Within PET-OMat-S (machine-learned potential), a (11-20)-oriented surface of Cu2GaSr (No. 166) (film thickness 6.4 Å) is found to have a surface energy γ of 0.8 J m-2.
Within DFT (PBEsol), a neutral In vacancy in a sheet of BiInSe3 (vs. pure elements, 35 atoms/cell) is found to have a ΔEf of 4.2 eV.
Within SevenNet-l3i5 (machine-learned potential), the (110) surface of Ca3CdO4 (P4/mmm) (7.1 Å film) is found to have a surface energy γ of 0.6 J m-2.
A (100)-oriented surface of InN4ScY2 (No. 139) (film thickness 7.2 Å) was studied in PBE0, where its VBM depth below vacuum equals 4.3 eV.
TaNbAsP (Imm2) was studied in PET-OMat-S (machine-learned potential), where its bulk modulus B equals 181 GPa.
Within DFT (PBEsol), Ni substituting for Co in Fe7Co (Im-3m) (1 in 4) is found to have a cell length a of 5.595 Å, an average bond length at the dopant site (8 nearest neighbors) of 2.438 Å and a volumetric strain based on volume per atom of 0.122 %.
Neutral Si on the Ru site in CsCl-type ruthenium monosilicide (No. 221) (periodic cell with 32 atoms) was studied in DFT (PBE), where its avg. 1NN radial relaxation around the defect (+ outward, − inward) equals 0.045 Å and its maximum host-atom displacement Δr_max equals 0.045 Å.
A nanosheet of NaNbCl6 (sodium hexachloroniobate) (No. 14) (1-layer) was studied in PBE+D3(BJ), where its CBM depth below vacuum equals 5.3 eV.
A neutral vanadium vacancy in C2NbV (No. 166) (periodic cell with 28 atoms) was studied in r2SCAN meta-GGA, where its density of states N(E) averaged over approximately EF ± 0.4 eV equals 0.366 states/eV per atom.
A Cs-on-Ba substitution in BaCaO6Ti2 (No. 38) (1 of 4 replaced) was studied in DFT (PBEsol), where its ΔE_sub equals 5.4 eV.
Within DFT-LDA, AsB2Sb (No. 115) (remark: doubtful) is found to have a mean electronic dielectric constant ε∞ of 10.93 and a static refractive index n(0) averaged over directions of 3.307.
A nanosheet of GeSe6Sn2 (No. 12) (3L) was studied in PBE+D3, where its VBM depth below vacuum equals 5.8 eV.
Within r²SCAN+rVV10, a neutral Cr vacancy in AuCrO2 (No. 12) (vs. pure elements, 32 atoms/cell) (remark: doubtful: it includes the strain energy of another functional's geometry) is found to have a ΔEf of 5.9 eV.
Pb5S4Se (No. 139) was studied in DFT-LDA, where its elastic constant C44 equals 17.47 GPa, its ν_VRH equals 0.281, its polycrystalline longitudinal sound velocity equals 3.638 km s⁻¹, its vt (polycrystal) equals 2.009 km s⁻¹ and its θD from the mean sound velocity equals 226.6 K.
Within DFT (PBE), Ni4AgCuSb2 (P4/mmm) is found to have a density of states N(E) averaged over approximately EF ± 0.4 eV of 0.545 states/eV per atom.
A neutral Si vacancy in GeSiTi2 (No. 10) (vs. pure elements, 24 atoms/cell) was studied in DFT (PBEsol) (remark: doubtful: it includes the strain energy of another functional's geometry), where its ΔEf equals 2.4 eV.